Computed values

formula  symmetry  system  functional  remark  ΔE_f [eV]
TiMoN2  P-6m2  neutral Mo monovacancy, relative to the pure elements, supercell of 36 atoms  PET-OMat-S (machine-learned potential)  -  1.87
Rh2O3  R-3c  neutral Rh monovacancy, 40-site supercell, μ_Rh at the Rh-rich limit  GGA-PBEsol  doubtful  1.00
SnSi3Ge4  P-4m2  neutral Si vacancy (site 2 of 2), 32-atom cell, from the pure elements  PET-OMat-S (machine-learned potential)  -  2.37
rhombohedral GeSe  R3m  neutral Se-on-Ge antisite, 32-atom cell, Se-rich  PET-OMAD-S (machine-learned potential)  -  0.65
layered Li2MnO3  C2/m  neutral Li vacancy (site 3 of 3), 36-atom cell, from the pure elements  LDA  -  4.28
ordered GaTe0.25Se0.25S0.5  R3m  neutral S-on-Se antisite, relative to the pure elements, supercell of 32 atoms  LDA  -  -0.36
BaNiSe2  R-3m  neutral Se monovacancy, relative to the pure elements, supercell of 32 atoms  GGA-PBE  doubtful: it includes the strain energy of another functional's geometry  2.07
CoNi3Si8  Pm-3m  neutral Co-on-Ni antisite, relative to the pure elements, supercell of 24 atoms  GGA-PBE  -  -0.59
Li3Ag  Fm-3m  neutral Ag monovacancy, 32-site supercell, μ_Ag at the Ag-rich limit  optB88-vdW  doubtful: it includes the strain energy of another functional's geometry  1.09
BSbO4  I-4  neutral B vacancy, 24-atom cell, from the pure elements  r2SCAN+D4  doubtful: it includes the strain energy of another functional's geometry  11.01
W2Mo  P-3m1  neutral Mo-on-W antisite, 27-site supercell, μ_Mo at the Mo-rich limit  vdW-DF-C09  doubtful: it includes the strain energy of another functional's geometry  -0.02
TaNb2N3  P-6m2  neutral Nb monovacancy, in-plane strain: +1.5% biaxial, plane: (0001), cell size: 24 atoms, μ_i = μ_i(pure element)  GGA-PBEsol  -  4.06
Al2PAs  Cm  neutral P vacancy (site 3 of 3), 36-atom cell, from the pure elements  SevenNet-0 (machine-learned potential)  -  3.66
LaYAl2O6  Imm2  neutral Al-on-Y antisite, 40-atom cell, from the pure elements  MACE-MPA-0+D3(BJ) (machine-learned potential)  -  4.12
ordered GeS0.25Se0.5Te0.25  R3m  neutral Se-on-Ge antisite (site 2 of 4), relative to the pure elements, supercell of 32 atoms  optB88-vdW  doubtful: it includes the strain energy of another functional's geometry  1.40
TaW2Si6  C2/m  neutral Si monovacancy (next to 5 Si, 3 Ta and 2 W), relative to the pure elements, supercell of 27 atoms  rev-vdW-DF2  doubtful: it includes the strain energy of another functional's geometry  2.72
In2AlN3  Imm2  neutral H interstitial, relative to the pure elements, supercell of 30 atoms  GGA-PBE  doubtful: it includes the strain energy of another functional's geometry  1.36
LiF  Fm-3m  neutral Li vacancy, 32-atom cell, Li-rich  PET-OMat-S (machine-learned potential)  -  6.23
ordered Hf0.75Zr0.25Se2  P-3m1  neutral Hf monovacancy (site 2 of 2), relative to the pure elements, supercell of 36 atoms  LDA  doubtful: it includes the strain energy of another functional's geometry  7.39
cassiterite (SnO2)  -  neutral Sn monovacancy, 24-site supercell, μ_O at the O-rich limit  MACE-MPA-0+D3(BJ) (machine-learned potential)  -  6.51
Cs4HfZrI12  R-3m  neutral I vacancy (next to 1 Hf), 36-atom cell, from the pure elements  PET-OMat-S (machine-learned potential)  -  1.98
ordered Sn0.25Ge0.75  P3m1  neutral Ge monovacancy (site 2 of 9), 36-site supercell, μ_Sn at the Sn-rich limit  PET-OMat-S (machine-learned potential)  -  2.12
ilmenite-type MnSnO3  -  neutral Mn self-interstitial, relative to the pure elements, supercell of 40 atoms  GGA-PBE  -  2.90
Ti2CoNiSi8  Cmmm  neutral Ti vacancy, 24-atom cell, from the pure elements  GGA-PBE  -  3.93
Al2O3  R3m  neutral O vacancy (site 2 of 3), 35-atom cell, Al-rich  PET-OMat-S+D3(BJ) (machine-learned potential)  -  1.61
Li2CdSiGe2  R3m  neutral Ge-on-Si antisite, relative to the pure elements, supercell of 24 atoms  PET-MAD-S 1.6 (machine-learned potential)  -  -0.26
ordered PbHf0.5Ti0.5O3  P4mm  neutral Ti monovacancy, relative to the pure elements, supercell of 40 atoms  r2SCAN+rVV10  doubtful: it includes the strain energy of another functional's geometry  13.44
MgZn2O3  Cmc21  neutral Zn-on-Mg antisite, 24-atom cell, from the pure elements  PBE+D3(BJ)  doubtful: it includes the strain energy of another functional's geometry  2.61
ordered Mg0.375Zn0.625O  Cm  neutral Mg-on-Zn antisite (site 2 of 4), relative to the pure elements, supercell of 32 atoms  AM05  doubtful: it includes the strain energy of another functional's geometry  -2.38
ZnSnN2  P-6m2  neutral N monovacancy (next to 3 Sn and 2 Zn), relative to the pure elements, supercell of 32 atoms  MACE-MPA-0 (machine-learned potential)  -  0.09
NdB6  Pm-3m  neutral Nd monovacancy, 28-site supercell, μ_B at the B-rich limit  MACE-MPA-0 (machine-learned potential)  -  0.61
RuRhAl2  P4/mmm  neutral Ru monovacancy, relative to the pure elements, supercell of 32 atoms  GGA-PBEsol  -  1.78